{"formula": "K2CdZrO4", "sg": "I-4", "xc": "LDA", "cell volume per atom [Å3/atom]": 17.5}
{"formula": "CaNiGeSi2", "sg": "I4mm", "xc": "optB88-vdW", "cell volume per atom [Å3/atom]": 17.1}